Sc2O3 glass, reaction Sc-O + HF → Sc-F + H-O of one molecule with one Sc-O bond, at one 2.45 Å bond picked as typical, with the attacked Sc bonded to 7 O, and the leaving O to 5 Sc at angles of 89°, 89°, 92° and 155° to the bond, before the molecule comes | r2SCAN+rVV10 (remark: a learned potential made the glass) | Bader charge of the attacked Sc: 2.07 e | Bader charge of the leaving O: -1.40 e